Computed values

Formula & Space group & System & Functional & Remark & E$_f$ [eV/atom] \\
\hline
STeTi & #10 & free-standing 2D crystal, 1 layer & rMS-RPBEl & doubtful: it includes the strain energy of another functional's geometry & -1.01 \\
PuPd$_2$Si$_2$ (plutonium palladium silicide) & #139 & - & OFR2 & not the ground state; doubtful: it includes the strain energy of another functional's geometry & -0.78 \\
Mg-Y-Au-Ag compound MgYAuAg & #216 & - & HSE06 & doubtful: it includes the strain energy of another functional's geometry & -0.55 \\
Sr-Ca-Au compound SrCa$_2$Au$_3$ & #123 & - & HSE06 & doubtful: it includes the strain energy of another functional's geometry & -0.68 \\
CdGeO$_3$ (cadmium metagermanate) & #167 & - & LDA & doubtful: it includes the strain energy of another functional's geometry & -1.78 \\
TiNb$_2$B$_2$ (titanium niobium boride) & #127 & - & PBEsol & - & -0.72 \\
Mg-Gd-Ag compound MgGdAg & #189 & - & PBEsol & not the ground state & -0.28 \\
AsBa$_2$GaP & #59 & - & WC & doubtful: it includes the strain energy of another functional's geometry & -0.87 \\
Ba-Ca-Al-Pb compound Ba$_4$Ca$_8$Al$_3$Pb & #8 & - & PET-OMat-S (machine-learned potential) & - & -0.16 \\
Ba3Sr3S2Te2Se2 & P2/m & - & r2SCAN & - & -2.23 \\
Sr-Ca-Ag compound SrCaAg & #12 & - & PET-OMat-S (machine-learned potential) & - & -0.24 \\
Mo2O2ICl7 & P1 & - & r2SCAN+rVV10 & - & -1.26 \\